Simulation summary

cubic barium titanate (space group Pm-3m, #221), under biaxial strain of +2% in the (001) plane
functional: PBE
remark: doubtful
hole mass (harmonic mean over directions): 1.200 m_e

SnCdO2 (space group P4mm)
functional: PBEsol+D3
hole mass (harmonic mean over directions): 0.708 m_e

B6N5P (space group Cm), +2% biaxial strain in the (010) plane
functional: r2SCAN+D3(BJ)-ATM
hole mass (harmonic mean over directions): 0.306 m_e
energy relative to the unstrained cell: 13.78 meV/atom
mean in-plane stress, positive in tension: 15.61 GPa

K2AgSbS4 (space group Fddd)
functional: revPBE
hole mass (harmonic mean over directions): 1.818 m_e

InGa5N6 (space group Cm), +3% uniaxial strain along [001], other dimensions held
functional: GLLB-SC
hole mass (harmonic mean over directions): 0.481 m_e

magnesium cadmium zinc oxide Mg3Cd2Zn3O8 (space group P3m1, #156), -3% uniaxial strain parallel to [1-100]
functional: PBE+D3
hole mass (harmonic mean over directions): 0.777 m_e

Zr3Ge3N8 (space group R3, #146), under biaxial strain of -2% in the (0001) plane
functional: r2SCAN
remark: doubtful
hole mass (harmonic mean over directions): 2.526 m_e

CsPbBr2Cl (space group P4/mmm), +0.8% biaxial strain in the (100) plane
functional: WC
hole mass (harmonic mean over directions): 0.157 m_e
energy relative to the unstrained cell: 0.967 meV/atom
mean in-plane stress, positive in tension: 0.481 GPa

YAl2BN4 (space group Pm, #6)
functional: PBEsol
remark: doubtful
hole mass (harmonic mean over directions): 1.092 m_e

GaB3N3P (space group Pmm2, #25), under 2 GPa
functional: rev-vdW-DF2
hole mass (harmonic mean over directions): 0.613 m_e

lithium bismuth titanium oxide LiBiTi2O6 (space group R3, #146)
functional: GLLB-SC
hole mass (harmonic mean over directions): 2.171 m_e

ordered GeS0.75Se1.25 (space group C2, #5), under biaxial strain of +1% in the (001) plane
functional: PBE
hole mass (harmonic mean over directions): 1.710 m_e
energy relative to the unstrained cell: 0.707 meV/atom
mean in-plane stress, positive in tension: 0.418 GPa

magnesium cadmium zinc sulfide MgCdZn2S4 (space group P3m1, #156), under biaxial strain of +0.75% in the (0001) plane
functional: PBEsol
hole mass (harmonic mean over directions): 0.505 m_e
energy relative to the unstrained cell: 0.826 meV/atom
mean in-plane stress, positive in tension: 0.838 GPa

molybdenum trioxide, ultrathin sheet, biaxial strain ε∥ = +0.75%
functional: PBE
hole mass (harmonic mean over directions): 1.268 m_e
energy relative to the unstrained cell: 0.558 meV/atom
mean in-plane stress, positive in tension: 0.974 N/m

barium lead tin oxide BaPbSn2O6 (space group P4/mmm, #123), -0.5% uniaxial strain parallel to [001]
functional: WC
remark: doubtful
hole mass (harmonic mean over directions): 1.273 m_e

Be2Zn2S3Se (space group P3m1, #156)
functional: PBE
hole mass (harmonic mean over directions): 0.412 m_e
shear modulus (Hill average): 38.80 GPa
Young's modulus (Hill average): 99.07 GPa
elastic constant C11: 123.3 GPa
elastic constant C12: 48.57 GPa